Computed values

gaseous GaF2Cl, name: chlorodifluorogallium | binary-encounter-Bethe (BEB) theory on Hartree-Fock orbitals with an ωB97M-V threshold | total electron ionization (EI) cross-section maximum: 6.98 Å²